Task: estimate the vdW-DF result for a neutral N vacancy (next to 4 Ga) in Ga4AlN2As3 (R3m) (30-atom cell).
Answer: density of states within about 0.4 eV of the Fermi energy 0.188 states/eV per atom

Task: estimate the PBEsol result for a neutral hafnium vacancy in CHf2In MAX phase (32-atom cell).
Answer: density of states within about 0.4 eV of the Fermi energy 0.441 states/eV per atom